Calculated properties

| Crystal | Space group | Case | Theory | Remark | Result |
|---|---|---|---|---|---|
| Ca2Ag | I4/mmm | (100) surface, 3.7 Å film | GGA-PBEsol | - | calculated E_g 0.00 eV |
| triclinic Ca₃MgN₆Nb₂ | P1 | - | GGA-PBEsol | - | hole effective mass (harmonic mean over directions) 0.628 mₑ; Hill-averaged shear modulus G_H 47.23 GPa; polycrystalline Young's modulus (Hill) 124.2 GPa; highest zone-center phonon frequency of the computed cell 775.2 1/cm; E_mix (ref. Ca₂NbN₃ and Mg₂NbN₃, both C2/c) 24.71 meV/atom; ν_VRH 0.315 |
| Rh2Pt3 | I4/mmm | (110) surface, 5.8 Å film | HSE06 hybrid DFT | - | electron work function 5.50 eV |
| monoclinic Co₂Se₃Ti | P2₁/m | two-dimensional (2D) nanosheet, 2 monolayers | HSE06 hybrid DFT | doubtful | calculated E_g 0.43 eV |
| trigonal Hf₃Se₇Te₃Zr₂ | P3m1 | sulfur-for-selenium substitution (SSe) (site 6 of 7), 1-in-21 replacement | SevenNet-l3i5 (machine-learned potential) | doubtful: it includes the strain energy of another functional's geometry | substitution energy E_sub -0.36 eV |
| cubic CoMnRuV | F4̄3m | - | PET-OMat-S (machine-learned potential) | - | bulk modulus B 218 GPa |
| gray antimony (Sb) | - | - | GGA-PBEsol | doubtful | average DOS within approximately ±0.4 eV of the Fermi level 0.213 states/eV per atom |
| high-pressure clinoenstatite (MgO₃Si) | C2/c | boron-for-silicon substitution (BSi), 1-in-8 replacement | LAK | doubtful: it includes the strain energy of another functional's geometry | substitution energy E_sub 3.95 eV |
| tetragonal I₅K₂Mn | I4mm | (100) facet, film thickness 12.5 Å | HSE06 hybrid DFT | - | γ_surf 0.06 J/m^2 |
| hexagonal Al₅Ba₃ | P6₃/mmc | neutral aluminum vacancy (VAl) (10-fold site), simulation box of 32 atoms | vdW-DF-cx | - | average DOS within approximately ±0.4 eV of the Fermi level 0.525 states/eV per atom |
| tetragonal AgAuZr₂ | I4/mmm | (100) facet, film thickness 6.3 Å | r²SCAN+SOC | - | electron work function 3.80 eV |
| tetragonal La₅Zn₃ | P4/mmm | neutral hydrogen interstitial defect (Hᵢ), simulation box of 32 atoms | r²SCAN+SOC | - | average DOS within approximately ±0.4 eV of the Fermi level 0.982 states/eV per atom |
| Mg3Zn5S7Se | P3m1 | Cd substituting for Zn (site 5 of 5), 1 in 15 | HSE06 hybrid DFT | doubtful: it includes the strain energy of another functional's geometry | substitution energy E_sub 0.38 eV |
| hexagonal AsC₂SnTa₄ | P6̄m2 | - | PET-MAD-S 1.6 (machine-learned potential) | - | Hill-averaged shear modulus G_H 79.02 GPa; polycrystalline Young's modulus (Hill) 205.1 GPa; stiffness matrix element C11 259.4 GPa; stiffness matrix element C12 95.10 GPa; stiffness matrix element C13 140.1 GPa; stiffness matrix element C33 259.9 GPa |
| rhombohedral CsRhSe₂ | R3m | (112̄0) facet, film thickness 5.8 Å | MS-PBEl | - | ionization potential (IP) 2.97 eV |
| tetragonal BrIKRb | P4/mmm | (110) facet, film thickness 6.9 Å | HSE06+D3(BJ) | - | calculated minimum direct band gap 5.088 eV |
| orthorhombic N₂Ru | Pnnm | (100) facet, film thickness 6.1 Å | HSEsol+SOC | doubtful | electron work function 4.80 eV |
| orthorhombic BaO₂Zn | Pnma | (100) facet, film thickness 14.9 Å | HSE06 hybrid DFT | - | calculated E_g 2.29 eV |
| monoclinic Ni₅V | C2/m | (110) facet, film thickness 6.3 Å | r2SCAN meta-GGA | - | electron work function 4.80 eV |
| tetragonal At₂Cl₂Cs₂Pb | I4/mmm | (100) facet, film thickness 5.7 Å | HSEsol | - | calculated minimum direct band gap 3.657 eV |
| rhombohedral CuRh₂Sc₄Zn | R3̄m | neutral scandium vacancy (VSc) (8-fold site), simulation box of 32 atoms | BLYP | - | average DOS within approximately ±0.4 eV of the Fermi level 0.696 states/eV per atom |
| SrPd2Sb2 | P4/nmm | (100) surface, 9.3 Å film | PET-MAD-S 1.6 (machine-learned potential) | - | γ_surf 0.69 J/m^2 |
| monoclinic AsGe₅Pt₉ | Pm | short dopant–dopant distance | HSE06 hybrid DFT | doubtful: it includes the strain energy of another functional's geometry | pair binding energy (negative = bound) 0.027 eV |
| orthorhombic Mo₂S₈TaV | Pmm2 | tungsten-for-molybdenum substitution (W_Mo) (site 2 of 2), 1-in-4 replacement | r2SCAN meta-GGA | doubtful: it includes the strain energy of another functional's geometry | substitution energy E_sub 0.21 eV |
| monoclinic Ge₇Si₄Sn | Pm | neutral silicon antisite on the germanium site (SiGe) (site 1 of 7), supercell size: 24 atoms, reference: pure elements | optB86b-vdW | doubtful: it includes the strain energy of another functional's geometry | defect formation energy 0.02 eV |
| monoclinic CdSnTe₄Zn₂ | C2/m | (100) facet, film thickness 13.7 Å | optPBE-vdW | doubtful: it includes the strain energy of another functional's geometry | γ_surf 0.32 J/m^2 |
| orthorhombic Al₂In₃N₂P₃ | Imm2 | (100) facet, film thickness 7.5 Å | HSE06 hybrid DFT | - | EA 4.08 eV |
| monoclinic NbO₄Y | P2/c | - | GGA-PBEsol | - | enthalpy of formation -3.26 eV/atom |
| La2PbSnO6 | R3 | neutral Pb vacancy, 40-atom cell | HSE06 hybrid DFT | - | calculated HOMO-LUMO energy gap ΔE_HL 1.920 eV |
| monoclinic BaCuIr | C2/m | (100) facet, film thickness 15.9 Å | HSE06 hybrid DFT | doubtful: it includes the strain energy of another functional's geometry | γ_surf 0.50 J/m^2 |
| α-NbPt₃ | - | (100) facet, film thickness 4.6 Å | DFT-LDA | - | average DOS within approximately ±0.2 eV of the Fermi level 0.937 states/eV per atom |
| tetragonal PtSrZn | P4/nmm | (100) facet, film thickness 10.8 Å | GGA-PBEsol | - | γ_surf 0.91 J/m^2 |